Computed values

BeAlB (space group F4̄3m) by HSE06 + SOC -> electrical conductivity per relaxation time σ/τ of the undoped material at 300 K 0.042 ×10¹⁸ per Ω m s, electrical conductivity per relaxation time σ/τ of the undoped material at 600 K 1.1 ×10¹⁸ per Ω m s, electrical conductivity per relaxation time σ/τ of the undoped material at 900 K 4.1 ×10¹⁸ per Ω m s
lithium silicofluoride (space group P321), valence-band holes by HSE06 + SOC (remark: The holes are so heavy that they may hop rather than move in bands, which the calculation assumes) -> Seebeck coefficient α for a doping density of 1e+18/cm³ at 900 K 918 μV/K, Seebeck coefficient α for a doping density of 1e+19/cm³ at 900 K 720 μV/K, Seebeck coefficient α for a doping density of 1e+20/cm³ at 900 K 521 μV/K, Seebeck coefficient α for a doping density of 1e+21/cm³ at 900 K 323 μV/K
wurtz-stannite Cu₂MgSiSe₄, electrons in the conduction band by r²SCAN + SOC -> Seebeck coefficient α for a doping density of 1e+18/cm³ at 300 K -272 μV/K, Seebeck coefficient α for a doping density of 1e+19/cm³ at 300 K -106 μV/K, Seebeck coefficient α for a doping density of 1e+20/cm³ at 300 K -40 μV/K
Ca₃Zr₂O₇ (space group Cmcm), electrons in the conduction band by HSE06 + SOC -> Seebeck coefficient α for a doping density of 1e+18/cm³ at 900 K -626 μV/K, Seebeck coefficient α for a doping density of 1e+19/cm³ at 900 K -428 μV/K, Seebeck coefficient α for a doping density of 1e+20/cm³ at 900 K -236 μV/K, Seebeck coefficient α for a doping density of 1e+21/cm³ at 900 K -81 μV/K
MgInGaSe4 (space group I-4), at 300 K by r²SCAN+rVV10 -> median MFP of heat-carrying phonons 80 nm, median vg (heat carriers) 1.9 km s⁻¹, median phonon scattering time for heat-carrying modes 36 ps
V₃AsTe₃ (space group P6₃/m), temperature: 600 K by DFT-r2SCAN -> median MFP of heat-carrying phonons 29 nm, median vg (heat carriers) 2.2 km s⁻¹, median phonon scattering time for heat-carrying modes 12 ps
Ca₂InGaO₅ (space group Cmc2₁) by DFT-r2SCAN -> frequency of the most intense Raman mode 612 cm^-1, percent area of the most intense Raman band 12, scattering efficiency of the most intense Raman band 20 ×10⁻⁹ per cm per sr, Raman scattering efficiency integrated over the whole spectrum 170 ×10⁻⁹ per cm per sr, average high-frequency dielectric constant ε∞ 3.73
Ag₃Hg₂In₃Te₈ (space group P4̄), valence-band holes by HSE06 + SOC -> Seebeck coefficient α for a doping density of 1e+18/cm³ at 600 K 506 μV/K, Seebeck coefficient α for a doping density of 1e+19/cm³ at 600 K 338 μV/K, Seebeck coefficient α for a doping density of 1e+20/cm³ at 600 K 160 μV/K, Seebeck coefficient α for a doping density of 1e+21/cm³ at 600 K 53 μV/K
Ag4Bi2O5 (space group Pnna), holes by r²SCAN + SOC -> Seebeck coefficient α for a doping density of 1e+18/cm³ at 600 K 766 μV/K, Seebeck coefficient α for a doping density of 1e+19/cm³ at 600 K 568 μV/K, Seebeck coefficient α for a doping density of 1e+20/cm³ at 600 K 370 μV/K, Seebeck coefficient α for a doping density of 1e+21/cm³ at 600 K 175 μV/K
SrCdBi₂ (space group I4/mmm) by HSE06 + SOC -> electrical conductivity per relaxation time σ/τ of the undoped material at 300 K 46 ×10¹⁸ per Ω m s, electrical conductivity per relaxation time σ/τ of the undoped material at 600 K 77 ×10¹⁸ per Ω m s, electrical conductivity per relaxation time σ/τ of the undoped material at 900 K 100 ×10¹⁸ per Ω m s
Zn₂SiO₅ (space group Imm2) by DFT-r2SCAN -> frequency of the most intense Raman mode 894 cm^-1, percent area of the most intense Raman band 35, scattering efficiency of the most intense Raman band 38 ×10⁻⁹ per cm per sr, Raman scattering efficiency integrated over the whole spectrum 110 ×10⁻⁹ per cm per sr, average high-frequency dielectric constant ε∞ 2.75
Ca₂IrAl₃ (space group P6₃/mmc) by PBEsol + SOC -> electron-phonon interaction constant λel-ph 0.37, relative contribution of the three lowest phonon branches to λ 11 %, critical temperature for superconductivity 0.18 K, anisotropic superconducting transition temperature 0.26 K, critical temperature Tc estimated with McMillan's equation 0.21 K, superconducting transition temperature from the Allen–Dynes formula 0.21 K
Gd₂TiO₅ (space group P2₁/c) by DFT-r2SCAN -> 1D u_rms(Gd) at 298 K 0.071 Å, 1D u_rms(Ti) at 298 K 0.070 Å, 1D u_rms(O) at 298 K 0.092 Å
Li3BS3 (space group Pnma), at 600 K by DFT-r2SCAN -> frequency below which phonons contribute 50% of κL 49 cm^-1, frequency below which phonons contribute 90% of κL 122 cm^-1
rubidium zinc phosphate (space group P2₁) by DFT-r2SCAN (remark: without LO-TO splitting) -> ω_max(Γ) 1111 cm^-1
MgCdSe2 (space group R3m), electrons by HSE06 + SOC -> Seebeck coefficient α for a doping density of 1e+18/cm³ at 300 K -261 μV/K, Seebeck coefficient α for a doping density of 1e+19/cm³ at 300 K -98 μV/K, Seebeck coefficient α for a doping density of 1e+20/cm³ at 300 K -26 μV/K